Computed values

[r²SCAN+rVV10] NH2/NH-terminated amorphous Si3N4 (4.3 NH2/nm², 4.3 NH/nm²), inhibitor layer of benzaldehyde (bound by benzaldehyde + H* → C7H7O*), 1.16 nm² surface unit cell (remark: this method missed its lab check on layers' densities and losses; one patch of a glass that a learned potential made; the slab has a lower form; this layer may not form): reaction energy per additional molecule on increasing the coverage from 0 to 0.9 nm⁻² = -1.00 eV, reaction energy per additional molecule on increasing the coverage from 0.9 to 1.7 nm⁻² = -0.92 eV, reaction energy per additional molecule on increasing the coverage from 1.7 to 2.6 nm⁻² = -0.78 eV, reaction energy per additional molecule on increasing the coverage from 2.6 to 3.4 nm⁻² = -0.89 eV, reaction energy per additional molecule on increasing the coverage from 3.4 to 4.3 nm⁻² = -0.84 eV, reaction energy per additional molecule on increasing the coverage from 4.3 to 5.2 nm⁻² = 0.66 eV
[BEEF-vdW on rev-vdW-DF2 geometries] bare m-HfO2(-111) surface, ordered monolayer of the phosphonic acid C6H7O3P (R-PO(OH)2 → RPO3H* + H*, R = phenyl, H* on a surface anion) (remark: not checked against measurements; a small difference, which magnifies errors; at one density or more, a proton has passed between the heads, so the equation gives their average form; at one density or more, protons moved, so the layer isn't quite the equation's product): grafting energy per additional molecule between grafting densities of 2.29 and 4.58 nm⁻² (negative = favourable) = -0.9 eV
[ωB97M-V//r²SCAN+rVV10] amorphous Al2O3 with 7.2 OH per nm², inhibitor layer of ethanethiol (bound by EtSH + OH* → C2H5S* + H2O), 1.11 nm² cell (remark: r2SCAN+rVV10 missed its lab check on layers' densities and losses; one patch of a glass that a learned potential made; the slab has a lower form): reaction energy per additional molecule on increasing the coverage from 0 to 0.9 nm⁻² = 0.17 eV, reaction energy per additional molecule on increasing the coverage from 0.9 to 1.8 nm⁻² = 0.18 eV, reaction energy per additional molecule on increasing the coverage from 1.8 to 2.7 nm⁻² = 0.04 eV, reaction energy per additional molecule on increasing the coverage from 2.7 to 3.6 nm⁻² = 0.10 eV
[BEEF-vdW on rev-vdW-DF2 geometries] bare Cu2O(111), ordered monolayer of the phosphonic acid C7H9O3P (R-PO(OH)2 → RPO3H* + H*, R = benzyl, H* on a surface anion) (remark: not checked against measurements; a non-stoichiometric surface may be more stable; a small difference, which magnifies errors; at one density or more, not every molecule is bonded to the surface; at one density or more, protons moved, so the layer isn't quite the equation's product; at one density or more, includes a rearrangement of the surface): grafting energy per additional molecule between grafting densities of 3.23 and 4.84 nm⁻² (negative = favourable) = -0.3 eV
[r²SCAN+rVV10 on rev-vdW-DF2 geometries] bare Cu(111), ordered monolayer of the thiol C10H5F17S (R-SH → RS* + ½ H2, R = 1H,1H,2H,2H-perfluorodecyl) (remark: not checked against measurements; without the metal adatoms that real thiolates bind; a small difference, which magnifies errors): grafting energy per additional molecule between grafting densities of 2.60 and 3.04 nm⁻² (negative = favourable) = -4.1 eV, grafting energy per additional molecule between grafting densities of 3.04 and 3.64 nm⁻² (negative = favourable) = -1.8 eV
[optB88-vdW//r²SCAN+rVV10] clean Mo(110) surface, inhibitor layer of aniline (bound by aniline → C6H6N* + ½ H2), 1.54 nm² surface unit cell (remark: r2SCAN+rVV10 missed its lab check on layers' densities and losses): reaction energy per additional molecule on increasing the coverage from 0 to 0.7 nm⁻² = -2.84 eV, reaction energy per additional molecule on increasing the coverage from 0.7 to 1.3 nm⁻² = -2.42 eV, reaction energy per additional molecule on increasing the coverage from 1.3 to 2 nm⁻² = -2.70 eV, reaction energy per additional molecule on increasing the coverage from 2 to 2.6 nm⁻² = -2.32 eV
[r²SCAN+rVV10 on rev-vdW-DF2 geometries] bare W(110) surface, ordered monolayer of the phosphonic acid C8H19O3P (R-PO(OH)2 → RPO3* + H2, R = octyl) (remark: not checked against measurements; a small difference, which magnifies errors): grafting energy per additional molecule between grafting densities of 3.54 and 4.04 nm⁻² (negative = favourable) = -4.4 eV, grafting energy per additional molecule between grafting densities of 4.04 and 4.72 nm⁻² (negative = favourable) = -4.6 eV
[optB88-vdW//r²SCAN+rVV10] bare TiN(100), inhibitor layer of isopropanol (bound by iPrOH → C3H7O* + ½ H2), 1.78 nm² cell (remark: r2SCAN+rVV10 missed its lab check on layers' densities and losses; its electronic state is in doubt): reaction energy per additional molecule on increasing the coverage from 3.4 to 3.9 nm⁻² = -1.65 eV, reaction energy per additional molecule on increasing the coverage from 3.9 to 4.5 nm⁻² = -1.52 eV, reaction energy per additional molecule on increasing the coverage from 4.5 to 5 nm⁻² = -1.16 eV, reaction energy per additional molecule on increasing the coverage from 5 to 5.6 nm⁻² = 0.13 eV
[r²SCAN+rVV10] wurtzite CoO(0001) with 5.7 bridging OH per nm² (a model of cobalt's native oxide), inhibitor layer of aniline (bound by aniline + OH* → C6H6N* + H2O), 1.40 nm² cell (remark: this method missed its lab check on layers' densities and losses): reaction energy per additional molecule on increasing the coverage from 0 to 0.7 nm⁻² = -0.07 eV, reaction energy per additional molecule on increasing the coverage from 0.7 to 1.4 nm⁻² = -0.07 eV, reaction energy per additional molecule on increasing the coverage from 1.4 to 2.1 nm⁻² = -0.07 eV, reaction energy per additional molecule on increasing the coverage from 2.1 to 2.8 nm⁻² = -0.07 eV, reaction energy per additional molecule on increasing the coverage from 2.8 to 3.6 nm⁻² = 0.30 eV, reaction energy per additional molecule on increasing the coverage from 3.6 to 4.3 nm⁻² = 0.51 eV
[rev-vdW-DF2//r²SCAN+rVV10] clean C54-TiSi2(001), inhibitor layer of butanethiol (bound by BuSH → C4H9S* + H*), 1.57 nm² surface unit cell (remark: r2SCAN+rVV10 missed its lab check on layers' densities and losses; the slab has a lower form): reaction energy per additional molecule on increasing the coverage from 0 to 0.6 nm⁻² = -2.06 eV, reaction energy per additional molecule on increasing the coverage from 0.6 to 1.3 nm⁻² = -2.15 eV, reaction energy per additional molecule on increasing the coverage from 1.3 to 1.9 nm⁻² = -2.14 eV, reaction energy per additional molecule on increasing the coverage from 1.9 to 2.6 nm⁻² = -1.93 eV, reaction energy per additional molecule on increasing the coverage from 2.6 to 3.2 nm⁻² = -1.79 eV, reaction energy per additional molecule on increasing the coverage from 3.2 to 3.8 nm⁻² = -1.76 eV
[optB88-vdW on rev-vdW-DF2 geometries] Si(111), with one H on each top Si atom, ordered monolayer of the alkene C14H25F3 (Si-H* + R-CH=CH2 → Si-CH2CH2R*, R = 12,12,12-trifluorododecyl) (remark: not checked against measurements; a small difference, which magnifies errors): grafting energy per additional molecule between grafting densities of 3.13 and 3.91 nm⁻² (negative = favourable) = -3.1 eV
[rev-vdW-DF2//r²SCAN+rVV10] amorphous WO3 with 4.1 OH/nm² (model of the native oxide on W), inhibitor layer of acetylacetone (enol) (bound by Hacac → C5H7O2* + H*), 1.46 nm² surface unit cell (remark: r2SCAN+rVV10 missed its lab check on layers' densities and losses; one more molecule would fit; one patch of a glass that a learned potential made; this layer may not form): reaction energy per additional molecule on increasing the coverage from 0 to 0.7 nm⁻² = -1.09 eV, reaction energy per additional molecule on increasing the coverage from 0.7 to 1.4 nm⁻² = -0.02 eV
[ωB97M-V//r²SCAN+rVV10] a-TiO2 with a surface OH coverage of 4.1 per nm², inhibitor layer of acetylacetone (enol) (bound by Hacac + OH* → C5H7O2* + H2O), 1.46 nm² surface unit cell (remark: r2SCAN+rVV10 missed its lab check on layers' densities and losses; one patch of a glass that a learned potential made; sensitive to the site): reaction energy per additional molecule on increasing the coverage from 0 to 0.7 nm⁻² = -1.09 eV, reaction energy per additional molecule on increasing the coverage from 0.7 to 1.4 nm⁻² = -0.70 eV, reaction energy per additional molecule on increasing the coverage from 1.4 to 2 nm⁻² = -0.17 eV, reaction energy per additional molecule on increasing the coverage from 2 to 2.7 nm⁻² = 0.07 eV
[rev-vdW-DF2] bare Co(0001), ordered monolayer of the phosphonic acid C12H27O3P (R-PO(OH)2 → RPO3* + H2, R = dodecyl) (remark: not checked against measurements; a small difference, which magnifies errors): grafting energy per additional molecule between grafting densities of 3.17 and 3.81 nm⁻² (negative = favourable) = -0.5 eV, grafting energy per additional molecule between grafting densities of 3.81 and 4.76 nm⁻² (negative = favourable) = -4.4 eV
[rev-vdW-DF2//r²SCAN+rVV10] bare Ru(0001), inhibitor layer of trimethoxy(propyl)silane (bound by Si(nPr)(OMe)3 → SiC6H15O3* + ½ H2), 1.57 nm² cell (remark: r2SCAN+rVV10 missed its lab check on layers' densities and losses): reaction energy per additional molecule on increasing the coverage from 0 to 0.6 nm⁻² = -1.34 eV, reaction energy per additional molecule on increasing the coverage from 0.6 to 1.3 nm⁻² = -1.05 eV, reaction energy per additional molecule on increasing the coverage from 1.3 to 1.9 nm⁻² = -0.76 eV, reaction energy per additional molecule on increasing the coverage from 1.9 to 2.5 nm⁻² = 1.05 eV
[r²SCAN+rVV10] amorphous SiO2 with 4.1 OH per nm², inhibitor layer of butyltrihydroxysilane (bound by Si(nBu)(OH)3 + H* → SiC4H11O2* + H2O), 1.45 nm² cell (remark: this method missed its lab check on layers' densities and losses; one patch of a glass that a learned potential made; the slab has a lower form): reaction energy per additional molecule on increasing the coverage from 0 to 0.7 nm⁻² = -1.05 eV, reaction energy per additional molecule on increasing the coverage from 0.7 to 1.4 nm⁻² = -0.76 eV, reaction energy per additional molecule on increasing the coverage from 1.4 to 2.1 nm⁻² = -0.75 eV, reaction energy per additional molecule on increasing the coverage from 2.1 to 2.8 nm⁻² = -0.77 eV, reaction energy per additional molecule on increasing the coverage from 2.8 to 3.4 nm⁻² = -0.40 eV
[rev-vdW-DF2//r²SCAN+rVV10] amorphous MoO3 surface bearing 4.1 OH groups per square nanometer, a model of the native oxide on Mo metal, inhibitor layer of pyridine (bound by pyridine → C5H4N* + H*), 1.46 nm² surface unit cell (remark: r2SCAN+rVV10 missed its lab check on layers' densities and losses; its electronic state is in doubt; not fully relaxed; one more molecule would fit; one patch of a glass that a learned potential made; sensitive to the site; some protons have moved; this layer may not form): reaction energy per additional molecule on increasing the coverage from 1.4 to 2 nm⁻² = -0.40 eV, reaction energy per additional molecule on increasing the coverage from 2 to 2.7 nm⁻² = -0.22 eV
[ωB97M-V//r²SCAN+rVV10] a-Ta2O5 with a surface OH coverage of 4.7 per nm², inhibitor layer of acetylacetone (enol) (bound by Hacac + OH* → C5H7O2* + H2O), 1.27 nm² surface unit cell (remark: r2SCAN+rVV10 missed its lab check on layers' densities and losses; one patch of a glass that a learned potential made; the slab has a lower form): reaction energy per additional molecule on increasing the coverage from 0 to 0.8 nm⁻² = -0.95 eV, reaction energy per additional molecule on increasing the coverage from 0.8 to 1.6 nm⁻² = -0.69 eV, reaction energy per additional molecule on increasing the coverage from 1.6 to 2.4 nm⁻² = -0.28 eV, reaction energy per additional molecule on increasing the coverage from 2.4 to 3.1 nm⁻² = -0.13 eV, reaction energy per additional molecule on increasing the coverage from 3.1 to 3.9 nm⁻² = 0.28 eV
[r²SCAN+rVV10 on rev-vdW-DF2 geometries] bare Ag(111) surface, ordered monolayer of the thiol C4H10S (R-SH → RS* + ½ H2, R = butyl) (remark: not checked against measurements; without the metal adatoms that real thiolates bind; a small difference, which magnifies errors): grafting energy per additional molecule between grafting densities of 3.97 and 4.63 nm⁻² (negative = favourable) = -1.0 eV, grafting energy per additional molecule between grafting densities of 4.63 and 5.56 nm⁻² (negative = favourable) = -0.8 eV